Formula; System; Theory; Remark; Solute energy at the most stable free-surface site on either side of the fracture, relative to substitutional solution in bulk Mo (negative = segregates) [eV]
Nb at the Σ3 (111)[1-10] symmetric tilt grain boundary in bcc Mo; one solute atom per 0.69 nm²; DFT (r2SCAN); not checked against measurements; -0.12